We ran rev-vdW-DF2 on a 3-atom Cu cluster on bare α-MoO3(010) (lowest form found, unreacted with the surface) (remark: the same calculation in r2SCAN+rVV10 missed its lab check; may include a change of the surface itself) and found that its energy released per atom when isolated adatoms aggregate into the cluster (positive if exothermic) is -0.10 eV, its energy cost of splitting off one atom as an isolated adatom is -0.45 eV, its formation energy per metal atom (reference: bulk metal) is 0.99 eV and its Eb = (E_slab + n E_atom − E_cluster/slab)/n is 2.61 eV.
We ran HSE06 on interstitial O in bixbyite In2O3 [Ia-3] (charge +1, spin 1/2, about C1 symmetry, nucleus: In with 6 O at 2.12 to 2.24 Å, 4.62 Å from the atom with the most spin) (remark: the isotropic part lacks core polarization) and found that its indium-115 isotropic HFC constant is -6.39 MHz and its ¹¹⁵In dipolar hyperfine coupling T (A∥ = A_iso + 2T) is 0.17 MHz.
When gaseous Ag(OH) (name: hydroxosilver) is calculated with ωB97M-V without VV10//ωB97X-D3(BJ), the molecular dipole moment is 4.91 D.
When tetragonal lutetium nickel borocarbide (LuNi₂B₂C) [I4/mmm] (structure optimized with r2SCAN) is calculated with HSE06, the ρλ along the a axis at constant λ is 9.33 ×10⁻¹⁶ Ω m², the product of bulk resistivity and electron mean free path for current along c, with constant mean free path is 10.7 ×10⁻¹⁶ Ω m² and the ρ·λ (constant-MFP model, with ρ taken as 3/Tr σ) is 9.74 ×10⁻¹⁶ Ω m².
When the reaction WOCl4 → WOCl3* + Cl* on clean TiN(100) (1.16 nm² periodic slab model) is calculated with r²SCAN+rVV10 (remark: this method missed its lab check on barriers), the barrier height measured from the adsorbed state is 0.72 eV and the ETS relative to the separated reactants is -4.38 eV.
When a substrate-free Hf₀.₅Zr₀.₅O₂ film with a thickness of 8 cation layers, cut parallel to the (110) plane of the polar Pca21 crystal (polar axis: c, ordering: alternate Hf/Zr planes, surface substitution: O → NH, count on each face: 1 per 37 Å² cell) is calculated with r²SCAN on r²SCAN+rVV10 geometries (remark: not checked against measurements; sensitive to the arrangement of H), the absolute value of the vacuum-level discontinuity across the film is 0.01 eV.
We ran r²SCAN+rVV10 on single Cu atom on suspended single-layer 1H-WSe₂ with one V_Se in the top face (as-landed position, atom supplied from below) and found that its Bader charge of Cu is 0.42 e, its Hirshfeld-partitioned spin magnetization on Cu is 0.09 μ_B, its net magnetic moment (spin) is 1 μ_B, its shortest Cu–Se distance d_min is 2.31 Å and its shortest Cu–W distance d_min is 2.75 Å.
We ran RPBE//r²SCAN+rVV10 on the reaction O-SiMe2(NMe2)* + O3 → O-SiMe2(NMeCH2-OOOH)* (oxidant's insertion; following O-H* + SiMe2(NMe2)2 → O-SiMe2(NMe2)* + HNMe2; the grafted Si is bonded to one O of the surface) on hydroxylated (101) surface of α-cristobalite SiO₂, 4.9 OH nm⁻², all single silanols (1.63 nm² simulation cell) (remark: not checked against measurements) and found that its reaction energy from separated reactants to product is -1.46 eV and its reaction energy for the lowest-energy site found, from separated reactants to product is -1.53 eV.
When an initially clean α-Al₂O₃(0001) slab in which 10.2 oxygen atoms per nm² have each been exchanged for 2 F (in-plane supercell area: 1.37 nm2) is calculated with r²SCAN+rVV10 (remark: a rebuilt layer, which a real surface needn't reach; from a provisional projection), the ICOHP before modification, averaged over the intact back bonds between O and lifted surface Al bound to 3 added F is -6.94 eV and the mean ICOHP after surface treatment for the intact aluminum–oxygen back bonds of a lifted surface Al attached to 3 added F is -6.27 eV.
When the scission by HF(aq) with CH3COOH(aq) of the Si–N bond in the Si(NH₂)₃-N(SiH₃)₂ cluster model of SiN_x (associative route in 1 M pre-associated etchant with 3 extra explicit solvent waters) is calculated with LC-ωPBE-D3(BJ)/SMD//B3LYP-D4 (remark: this method missed its lab check; probably overstates the barrier, as another protonated group would leave first; another path, with a much lower barrier, may be taken instead; ωB97M-V's Si-N barriers are far below those from measured etch rates), the activation free energy at 25 °C (largest rise from the reactants or any earlier minimum, on or off the pathway) is 88.2 kJ mol⁻¹ and the log10 of the pseudo-first-order Eyring rate constant per bond in s⁻¹ at 25 °C and 1 mol/L preassociated etchant is -2.7.
When a two-atom system of uncharged Li and Sc in free space (lowest electronic state found, interaction energy divided by the bare nuclear Coulomb repulsion) is calculated with scalar-relativistic r²SCAN (remark: not checked against measurements), the screening function φ(2.2 Å) is -0.000758 and the screening function φ(2.4 Å) is -0.00139.
We ran HSE06 (partly with r²SCAN force constants) + T-matrix and Boltzmann transport on Ge on Mg's site in MgO [Fm-3m] (charge +2, no free-carrier scattering) (remark: the same calculation in r2SCAN missed its lab check on dopants that give free carriers; the defect's scattering is probably a little low) and found that its lattice contribution to the thermal conductivity at 300 K with 1 × 10¹⁷ defects per cm³ is 54.8 W/m·K, its lattice thermal conductivity at 300 K for a defect concentration of 1 × 10¹⁸ cm⁻³ is 54.7 W/m·K, its lattice thermal conductivity at 300 K for a defect concentration of 1 × 10¹⁹ cm⁻³ is 53.1 W/m·K, its 300 K lattice thermal conductivity at a defect density of 1E20 cm-3 is 43.1 W/m·K and its kL (300 K, defect conc. 1e21 cm⁻³) is 22.4 W/m·K.